Simulation summary

When decohesion between adjacent (101̄1) planes in zirconium (Zr) (space group P6₃/mmc) (cut between atomic planes 2.06 Å apart) is calculated with r²SCAN+rVV10 on r²SCAN geometries (remark: not checked against measurements; r2SCAN probably overstates the clean faces' magnetism), the relaxed work of separation (both faces together, in the 1×1 cell) is 3.78 J/m², the rigid work of separation (both faces together, unrelaxed) is 3.89 J/m² and the peak traction (in rigid separation, estimated at r2SCAN's peak opening) is 15.9 GPa.
When decohesion between adjacent (110) planes in boron phosphide (BP) (space group F4̄3m) (cut between atomic planes 1.60 Å apart, with B and P outermost on both sides) is calculated with PBEsol on rescaled r²SCAN geometries (remark: not checked against measurements), the relaxed work of separation (both faces together, in the 1×1 cell) is 4.41 J/m², the rigid work of separation (both faces together, unrelaxed) is 6.04 J/m² and the peak traction (in rigid separation, estimated at r2SCAN's peak opening) is 45.7 GPa.
We ran r²SCAN+rVV10 on r²SCAN geometries on decohesion between adjacent (110) planes in beryllium selenide (BeSe) (space group F4̄3m) (cut between atomic planes 1.83 Å apart, with Be and Se outermost on both sides) (remark: not checked against measurements) and found that its relaxed work of separation (both faces together, in the 1×1 cell) is 1.417 J/m², its rigid work of separation (both faces together, unrelaxed) is 2.40 J/m² and its peak traction (in rigid separation, estimated at r2SCAN's peak opening) is 16.1 GPa.
When decohesion between adjacent (011̄2) planes in magnesium (Mg) (space group P6₃/mmc) (cut between atomic planes 0.63 Å apart) is calculated with PBEsol on rescaled r²SCAN geometries (remark: not checked against measurements), the relaxed work of separation (both faces together, in the 1×1 cell) is 1.57 J/m², the rigid work of separation (both faces together, unrelaxed) is 1.586 J/m² and the peak traction (in rigid separation, estimated at r2SCAN's peak opening) is 7.62 GPa.
When decohesion between adjacent (011̄2) planes in tungsten carbide (WC) (space group P6̄m2) (WC-type structure, with a stepped cut in a cell of 5.79 × 5.82 Å) is calculated with PBEsol on rescaled r²SCAN geometries (remark: not checked against measurements; may be of another magnetic state), the relaxed work of separation (both faces together, for the lowest structure found in r2SCAN) is 8.49 J/m².
When cleavage through a sheet of Al on Cu sites in the (111) plane of Cu (space group Fm-3m) (6.03 Al per nm² or 1 per 3 primitive cells of the plane, neutral cell, cut between atomic planes 2.06 Å apart) is calculated with PBEsol on rescaled r²SCAN geometries (remark: not checked against measurements), the relaxed work of separation (both faces together) is 3.03 J/m².
When decohesion between adjacent (111) planes in CuPd (space group Pm3̄m) (cut between atomic planes 0.86 Å apart, with Cu outermost on one side and Pd on the other) is calculated with r²SCAN+rVV10 on r²SCAN geometries (remark: not checked against measurements), the relaxed work of separation (both faces together, in the 1×1 cell) is 4.45 J/m², the rigid work of separation (both faces together, unrelaxed) is 4.64 J/m² and the peak traction (in rigid separation, estimated at r2SCAN's peak opening) is 24.8 GPa.
We ran RPBE on rescaled r²SCAN geometries on brittle cleavage along a (111) sheet of Co solutes occupying Rh lattice sites in rhodium (Rh) (space group Fm3̄m) (4.0 Co per nm² or 1 per 4 primitive cells of the plane, neutral cell, cut between atomic planes 2.19 Å apart) (remark: not checked against measurements) and found that its relaxed work of separation (both faces together) is 3.66 J/m².
When cleavage on the (110) plane of BaSnO3 (space group Pm-3m) (cubic perovskite structure, a cut that shares one atomic plane's atoms between the two sides, with O outermost on both sides) is calculated with r2SCAN meta-GGA (remark: not checked against measurements; may depend on the slab's thickness), the relaxed work of separation (both faces together, in the 1×1 cell) is 2.88 J/m².
We ran r²SCAN+rVV10 on r²SCAN geometries on decohesion between adjacent (100) planes in iridium oxide (IrO₂) (space group P4₂/mnm) (rutile-type structure, cut between atomic planes 0.53 Å apart, with O outermost on both sides) (remark: not checked against measurements; r2SCAN probably overstates the clean faces' magnetism) and found that its relaxed work of separation (both faces together, in the 1×1 cell) is 5.29 J/m², its rigid work of separation (both faces together, unrelaxed) is 5.63 J/m² and its peak traction (in rigid separation, estimated at r2SCAN's peak opening) is 44.9 GPa.
When decohesion between adjacent (0001) planes in bismuth telluride (Bi₂Te₃) (space group R3̄m) (tetradymite structure, cut between atomic planes 2.97 Å apart, with Te outermost on both sides) is calculated with rev-vdW-DF2 on rescaled r²SCAN+rVV10 geometries (remark: not checked against measurements), the relaxed work of separation (both faces together, in the 1×1 cell) is 0.294 J/m², the rigid work of separation (both faces together, unrelaxed) is 0.293 J/m² and the peak traction (in rigid separation, estimated at r2SCAN+rVV10's peak opening) is 1.21 GPa.
We ran PBEsol on rescaled r²SCAN geometries on cleavage on the (210) plane of TiC (space group Fm-3m) (cut between atomic planes 0.97 Å apart, with Ti and C outermost on both sides) (remark: not checked against measurements; may depend on the slab's thickness) and found that its relaxed work of separation (both faces together, in the 1×1 cell) is 6.00 J/m².